The intrinsic stacking fault (ISF) on (111) in Al (Fm-3m, no. 225) (3% out-of-plane tensile strain, with work against the resulting constant stress counted in the energy) was studied in DFT-r2SCAN (remark: rough), where its excess volume per unit fault area, ΔV/A equals 0.06 angstrom.